Computed values

Compound  Method  Result
Ir(001) on bixbyite-structured In<sub>2</sub>O<sub>3</sub>(110)  r2SCAN+rVV10  spacing 1.53 Å
WC(10-11) deposited on PtSi(101)  r2SCAN+rVV10  work of separation 3.43 J/m²; shortest distance across 2.06 Å; contact potential -0.901 eV
P63/mmc Cr2AlC(0001) on I-42d CuAlTe2(110)  r2SCAN+rVV10  shortest distance across 2.44 Å; interface dipole 0.567 eV
Sb<sub>2</sub>Te<sub>3</sub>(0001)/Zn<sub>2</sub>SiO<sub>4</sub>(21-31) heterojunction  r2SCAN+rVV10 with HSE06 band edges  valence offset (film less substrate) 2.33 eV; conduction offset (film less substrate) -2.31 eV